## trigonal Pd3PtTe4 (#164), (10-10) slab, 3.6 Å slab
GGA-PBEsol results
remark: doubtful
density of states within about 0.2 eV of the Fermi level: 0.443 states/eV per atom

## hexagonal SiC (#187), (11-20) slab, 9.3 Å slab
MEAM (force field) results
surface energy: 3.3 J/m2
measured: SiC (hexagonal, P63mc): mean surface energy = 3 J/m²

## orthorhombic CuBiTeSe (#26), (010) slab, 8.7 Å slab
PBE+D3 results
electron affinity: 4.5 eV

## cubic Sc4AlRu3 (#229)
r²SCAN results
formation energy: -0.6 eV/atom

## BN (P-6m2), sheet, 3 layers
rev-vdW-DF2 results
ionization energy: 6.0 eV

## monoclinic Ga4AlP5 (#8), neutral phosphorus self-interstitial, 30 atoms/cell
GGA-PBE results
net spin moment of the cell: 1 μB
largest spin moment on one atom: 0.146 μB

## rhombohedral ZnSiN2 (#160), (11-20) slab, 9.2 Å slab
LDA results
remark: doubtful: it includes the strain energy of another functional's geometry
surface energy: 1.6 J/m2

## LaYTa2O8 (P1)
HSE06@PBE results
calculated band gap: 4.8 eV

## tetragonal KNi2Se2 (#139), (100) slab, 7.7 Å slab
r²SCAN results
work function: 3.9 eV

## tetragonal LaCo2B2 (#139), neutral boron-site vacancy, 25-atom cell, chemical potentials of the pure elements
PET-OMat-S (machine-learned potential) results
formation energy: 2.0 eV

## monoclinic Al6As2PSb3 (#8)
GGA-PBE results
Vickers hardness (empirical estimate): 5.133 GPa
longitudinal speed of sound in a polycrystal: 5.255 km/s
transverse speed of sound in a polycrystal: 3.017 km/s
elastic Debye temperature: 335.8 K

## Cd2SeTe (R3m), In substituting for Cd (next to 1 Se and 3 Te), 1 in 14
r²SCAN results
lattice constant a: 4.514 Å
lattice constant c: 22.04 Å
mean distance from the doped site to its 4 nearest neighbours: 2.764 Å
change in volume per atom: 1.290 %